Calculated properties

An Al atom (bonded to 3 O at 1.68 to 1.73 Å; 2.0 Å from the defect's centre; 4.6 Å into the amorphous Al2O3 from the interface at the Ga face (0001) of GaN) at an O vacancy (charge +2; 4.8 Å into the amorphous Al2O3 from the interface at the Ga face (0001) of GaN) in a stack of Al₂O₃/GaN(0001) interface was studied in PBEsol ΔSCF on HSE06 geometries (remark: atoms' shifts narrowly missed their lab check; one small model of the interface; the glass has partly ordered; includes a wider rearrangement of the stack; a final state kept from drawing electrons into an empty level; the frozen core made Al's shifts 12% off in test molecules), where its final-state shift ΔEFS(Al 2p) vs. the mean line inside a-Al₂O₃ without the defect equals 0.03 eV.